crystal & system & functional & remark & formation energy from the H-passivated site (charge 0) [eV] & formation energy from the H-passivated site (charge -1) [eV] \\
\hline
trivalent silicon defect bonded to three oxygen atoms near the SiO$_2$/Si(001) interface in model 2 & 2.6 Å into the amorphous SiO2 from interface 1, Fermi level at the VBM of Si, against H2 molecules & HSE & one site in one model; not checked against measurements & 1.98 & 3.48 \\